| crystal | case | method | remark | E_v-referenced +1/0 charge-state transition energy at +2% biaxial strain in the (001) plane, most favourable orientation [eV] |
|---|---|---|---|---|
| Si | substitutional S neighboring substitutional Sb, in its lowest form at each charge | DFT-HSE06 | a charge isn't stable at this strain | 0.834 |